DFT results

| crystal | space group | case | functional | remark | result |
|---|---|---|---|---|---|
| Sc3In3Ga2N8 | Cm, monoclinic | - | DD-RSH-CAM | - | theoretical width of the largest electronic gap close to EF 2.339 eV; theoretical energy of the lowest unoccupied state relative to the highest occupied state 2.339 eV |
| Mg2Zn4InGa3O12 | Pm, monoclinic | - | MACE-MPA-0+D3(BJ) (machine-learned potential) | - | VRH shear modulus G 40.39 GPa; Hill-averaged Young's modulus 110.9 GPa; highest Gamma-point phonon wavenumber of the calculated cell 786.9 cm-1; ΔH_mix relative to MgZn2In2O6 (R3m) and MgZn2Ga2O6 (R3m) 41.53 meV atom⁻¹; ν_VRH 0.373; longitudinal sound velocity vl (polycrystalline) 6.134 km s⁻¹ |
| CrMoPt6 | P-6m2 | - | r2SCAN | doubtful: two programs disagree under PBEsol | E_f -0.27 eV per atom |
| Ti2Fe3Pt4(0 0 1) surface | C2/m, monoclinic | 7.7 Å slab | r2SCAN | doubtful | total magnetic moment per atom 1.00 Bohr magnetons per atom |
| TiP2S6 | R3, rhombohedral | neutral S vacancy (site 1 of 2), periodic cell with 36 atoms | r2SCANh | - | theoretical width of the largest electronic gap close to EF 1.846 eV; theoretical energy of the lowest unoccupied state relative to the highest occupied state 1.846 eV |
| SrY2Sn9 | P4/mmm, tetragonal | Sb at the Sn position (site 1 of 4), 1 out of 18 | r2SCAN | - | mean distance between the dopant and its 12 nearest neighbours 3.431 Å; relative change in mean atomic volume 0.427 % |
| Ga2Al3PSb2As2 | C2, monoclinic | - | HSE06 | - | theoretical electronic band gap 1.58 eV |
| Sc3BiTe2 | Immm | (001) surface, 12.4 Å film | optB86b-vdW | doubtful: it includes the strain energy of another functional's geometry | surface formation energy 0.87 J/m2 |
| SiGe | P1 | neutral Ge vacancy (site 3 of 7), 28-atom cell, Si-rich | MACE-MPA-0 (machine-learned potential) | - | E_f 2.60 eV |
| ScAuZnAl | - | (110) slab, thickness ~9 Å, Cd replacing the outermost Zn atoms | HISS+SOC | - | average DOS within approximately ±0.2 eV of the Fermi level 0.278 states/eV per atom |
| Sc4RhCu2Ga | R-3m, rhombohedral | - | r2SCAN+D3(BJ) | - | atomic volume 17.0 Å3/atom |
| Rb2CaZn2Se4(0 1 0) surface | C2/m, monoclinic | 4.1 Å slab | BEEF-vdW | - | electron affinity 2.61 eV |
| FePd3Au | C2/c | (001) surface, 9.0 Å film | PBEsol | - | mean nearest-neighbour distance 2.655 Å; slab thickness between the outermost nuclei 6.943 Å; shortest interatomic distance d_min 2.584 Å |
| Hf4Ta3NbN4 | I4mm, tetragonal | - | MACE-MPA-0 (machine-learned potential) | - | atomic volume 13.9 Å3/atom |
| RbNaCuAs | P21/m | neutral Cu-on-As antisite, 32-atom cell | HSE06 | doubtful | theoretical width of the largest electronic gap close to EF 0.565 eV |
| Ni3Al(1 0 0) surface | Pmmn, orthorhombic | 6.1 Å slab | r2SCAN+rVV10 | - | surface formation energy 2.38 J/m2 |